Within r²SCAN+rVV10, polar orthorhombic (Pca21) Hf0.5Zr0.5O2 with Gd on 12.5% of the cation sites and compensating vacancies on 3.12% of the O sites ((111) film, in-plane biaxial strain +2%, a single quasi-random Hf14Zr14Gd4O62 configuration) (remark: the polar phase is strongly distorted) is found to have an average AIM (Bader) charge of Hf of 2.73 e.